O vacancy with added NH near the interface of amorphous Al2O3 on bixbyite In2O3(001), located in bixbyite-type In2O3 at a distance of 0.0 Å from interface 1 by HISS (remark: one site in one model; a metastable level in HSE06; involves a charge at which the stack's own anions bond to each other; the same calculation in HSE06 missed its lab check) -> transition level above valence band of bixbyite In2O3 (+2/+1) 1.33 eV